{"formula": "Cs8 Sb2 Se1", "sg": "Immm", "xc": "r2SCAN+rVV10", "electron effective mass m_e* along the c direction [m_0]": 0.27, "electron effective mass along a [m_0]": 0.32, "effective mass of electrons along the crystallographic b axis [m_0]": 0.37}
{"formula": "Cl6 Cr1 Li2 Na1", "sg": "C2/c", "xc": "r2SCAN+U", "number of electrons in occupied 3d states per Cr atom": 4.4, "normalized first moment of the occupied Cr 3d projected density of states about the VBM [eV]": -2.13, "number of electrons in occupied 3p states per Cl atom": 5.6, "normalized first moment of the occupied Cl 3p projected density of states about the VBM [eV]": -1.73}
{"formula": "H1 O5 P1 V1", "sg": "P-1", "xc": "r2SCAN+U", "mean Bader effective charge Q_B of V [e]": 2.33, "mean Bader effective charge Q_B of H [e]": 0.63, "mean Bader effective charge Q_B of P [e]": 3.90, "mean Bader effective charge Q_B of O [e]": -1.37}
{"formula": "Cu3 F6 Ni1", "sg": "C2/m", "xc": "r2SCAN+U", "formation energy [eV atom⁻¹]": -1.67}